First-principles data

| compound | space group | case | method | remark | result |
|---|---|---|---|---|---|
| BN | F-43m | W on B's site | r2SCAN | the spin is unsure | m_loc(W), q = 0, PAW-sphere projection 0.86 μB |
| alpha-CaF₂ | - | interstitial W atom | r2SCAN | the spin is unsure; a lower state may be missing | m_loc(W), q = +3, PAW-sphere projection 0.86 μB; m_loc(W), q = +1, PAW-sphere projection 0.81 μB |
| ScAl7N8 | Cm | W on Al's site, an ordered alloy, on the 2a site with 4 N neighbours at a mean 1.91 Å | r2SCAN | the spin is unsure | m_loc(W), q = +1, PAW-sphere projection 1.56 μB; m_loc(W), q = -1, PAW-sphere projection 1.37 μB; m_loc(W), q = -2, PAW-sphere projection 1.63 μB |
| 1T-HfS₂ | P-3m1, no. 164 | W atom occupying a Hf lattice site | r²SCAN+rVV10 | the spin is unsure | m_loc(W), q = -1, PAW-sphere projection 2.06 μB |